When ZnB12O24H10 (space group No. 14) is calculated with RPBE, the calculated least direct gap is 5.73 eV.